First-principles data

GGA-PBEsol gives CuNb₆Ge (Pm-3) an electron-phonon-coupling-weighted log-average phonon energy of 10.4 meV, a London penetration depth λL in the clean limit of 104 nm, a coherence length ξ of the defect-free superconductor of 3 nm, a superconducting gap anisotropy on the Fermi surface of 37 % and a λ⟨ω²⟩ of 489 meV².
r2SCAN+rVV10 gives Hf2BCl2 (R-3m) a magnetization M of 0.00 μ_B/atom.
linear response in r2SCAN gives beta-MoB2 (R-3m) an electron-phonon coupling parameter λel-ph of 0.40.
r²SCAN predicts that BaRaN₂H₂ (I4₁md) has a magnetization M of 0.00 μ_B/atom.
G0W0 with spin-orbit coupling predicts that BiSrNaF₆ (Imm2) has a calculated bandgap of 7.35 eV.
r²SCAN gives Sc4Zr4Pt7Cu (Cmmm) (no spin) an E_f of -1.03 eV/atom.
r²SCAN gives Pb3IF5 (P-6m2) a volume per atom of 21.0 A^3/atom.
r²SCAN predicts that Sc2Cr3O12 (R-3) has an E_f of -2.41 eV/atom.